Computed values

With DFT (PBEsol), we obtain for the (010) surface of molybdenum oxide (MoO$_3$) (Pbcn, No. 60) (remark: may be polar) a surface energy of 1.38 J/m2.